First-principles data

Q: What does r²SCAN+rVV10 give for (ethylcyclopentadienyl)(pyrrolyl)ruthenium adsorbed on a full inhibitor layer of bis(dimethylamino)dimethylsilane (bound by SiMe2(NMe2)2 → SiC6H17N2* + ½ H2; 1.9 per nm²), less one molecule per cell, on bare Ru(0001) surface (A = 1.57 nm² per cell) (remark: not checked against measurements)?
A: The E<sub>ads</sub> of the molecule (negative = bound) is -1.56 eV.